First-principles data

compound; space group; functional; result
In2CO; R-3m; HSE06; "stiffness matrix element C33 261.1 GPa; stiffness matrix element C44 37.36 GPa; Hill-averaged Poisson ratio 0.349; isotropic aggregate V_P 5.277 km s⁻¹; polycrystalline shear wave velocity 2.538 km s⁻¹; Debye temperature Θ_D from the average sound velocity 347.3 K"
Nb2 Pd1 Zr2; I4/mmm; PBEsol; "stiffness matrix element C33 214.2 GPa; stiffness matrix element C44 42.94 GPa; intraband plasma frequency ω_p (isotropic average) 4.712 eV; ab-plane unscreened plasma frequency 5.049 eV; intraband plasma frequency ω_p (E ∥ c) 3.952 eV; ⟨ρλ⟩ (orientational average) 9.823 10⁻¹⁶ Ω m²"
In1 Ni3 Sn2; P6/mmm; PBEsol; "stiffness matrix element C33 247.3 GPa; stiffness matrix element C44 56.07 GPa; Hill-averaged Poisson ratio 0.302; isotropic aggregate V_P 4.851 km s⁻¹; polycrystalline shear wave velocity 2.582 km s⁻¹; Debye temperature Θ_D from the average sound velocity 335.5 K"
Ba2ZrSnO6; P4/mmm; PBEsol; "stiffness matrix element C33 308.4 GPa; stiffness matrix element C44 89.32 GPa; Hill-averaged Poisson ratio 0.245; isotropic aggregate V_P 6.527 km s⁻¹; polycrystalline shear wave velocity 3.792 km s⁻¹; Debye temperature Θ_D from the average sound velocity 516.0 K"
TaW2Mo3; P4/mmm; PBEsol; "stiffness matrix element C33 503.5 GPa; stiffness matrix element C44 113.5 GPa; intraband plasma frequency ω_p (isotropic average) 7.291 eV; ab-plane unscreened plasma frequency 7.375 eV; intraband plasma frequency ω_p (E ∥ c) 7.120 eV; ⟨ρλ⟩ (orientational average) 7.924 10⁻¹⁶ Ω m²"
C1 Nb1 Se2 Ta1; P3m1; rev-vdW-DF2; "stiffness matrix element C33 65.09 GPa; stiffness matrix element C44 17.75 GPa; Hill-averaged Poisson ratio 0.224"
Cu1 Ga1 Mg4; I422; HSE06; "stiffness matrix element C33 82.55 GPa; stiffness matrix element C44 29.48 GPa; Hill-averaged Poisson ratio 0.329"
Bi1 Br6 Cs1 Zn1; P312; LDA; "stiffness matrix element C33 16.49 GPa; stiffness matrix element C44 7.16 GPa; Hill-averaged Poisson ratio 0.367; isotropic aggregate V_P 2.292 km s⁻¹; polycrystalline shear wave velocity 1.050 km s⁻¹; Debye temperature Θ_D from the average sound velocity 106.3 K"
LaCoAl5; P4/mmm; HSE06; "stiffness matrix element C33 201.9 GPa; stiffness matrix element C44 61.28 GPa; Hill-averaged Poisson ratio 0.190; isotropic aggregate V_P 6.542 km s⁻¹; polycrystalline shear wave velocity 4.047 km s⁻¹; Debye temperature Θ_D from the average sound velocity 504.0 K"
Mo4 Ti3; R3̄m; PBEsol; "stiffness matrix element C33 294.6 GPa; stiffness matrix element C44 67.38 GPa; Hill-averaged Poisson ratio 0.386; isotropic aggregate V_P 5.575 km s⁻¹; polycrystalline shear wave velocity 2.404 km s⁻¹; Debye temperature Θ_D from the average sound velocity 325.2 K"
SrSbAsO6; P312; PBEsol; "stiffness matrix element C33 121.8 GPa; stiffness matrix element C44 42.85 GPa; Hill-averaged Poisson ratio 0.288; isotropic aggregate V_P 5.842 km s⁻¹; polycrystalline shear wave velocity 3.188 km s⁻¹; Debye temperature Θ_D from the average sound velocity 444.6 K"
Al3 Mo1 Rh2; P4/mmm; PBEsol; "stiffness matrix element C33 261.0 GPa; stiffness matrix element C44 126.1 GPa; Hill-averaged Poisson ratio 0.346"
Al1 In3 Mg2 Y6; I4mm; PBEsol; "stiffness matrix element C33 76.14 GPa; stiffness matrix element C44 56.21 GPa; Hill-averaged Poisson ratio 0.273; isotropic aggregate V_P 4.368 km s⁻¹; polycrystalline shear wave velocity 2.443 km s⁻¹; Debye temperature Θ_D from the average sound velocity 275.8 K"
Ba1 Pt1 Sr1; I4mm; HSE06; "stiffness matrix element C33 37.00 GPa; stiffness matrix element C44 6.76 GPa; Hill-averaged Poisson ratio 0.302; isotropic aggregate V_P 2.450 km s⁻¹; polycrystalline shear wave velocity 1.305 km s⁻¹; Debye temperature Θ_D from the average sound velocity 130.6 K"
AgLa2C3O9F; P-6m2; PBEsol; "stiffness matrix element C33 160.2 GPa; stiffness matrix element C44 17.67 GPa; Hill-averaged Poisson ratio 0.360; isotropic aggregate V_P 5.421 km s⁻¹; polycrystalline shear wave velocity 2.539 km s⁻¹; Debye temperature Θ_D from the average sound velocity 370.0 K"
K1 O2 Rb5 Te1; P4/mmm; PBEsol; "stiffness matrix element C33 26.27 GPa; stiffness matrix element C44 4.02 GPa; Hill-averaged Poisson ratio 0.344; isotropic aggregate V_P 2.867 km s⁻¹; polycrystalline shear wave velocity 1.399 km s⁻¹; Debye temperature Θ_D from the average sound velocity 140.2 K"